PBEsol + Landauer transport gives H solute at the Σ5(001) twist GB in bcc Mo (interstitial, 1.01 solute atoms/nm²) (remark: the same calculation in r2SCAN missed its lab check on pure metals' clean boundaries; may not be converged) a solute-induced increase in specific grain boundary resistance of 0.030 fΩ m², an AR of 1.10 fΩ m², an average reflection probability R of 58.3 % and an areal Landauer conductance of 0.5308 ×10¹⁵ S/m².